formula  functional  remark  thermochemical onset at 0 K [eV]
dissociative electron ionisation of an isolated RuH2(PF3)3 molecule giving neutral RuH(PF3)3, H⁺ and 2 outgoing electrons  B2GP-PLYP-D3(BJ)//ωB97X-D3(BJ)  not checked against measurements  16.64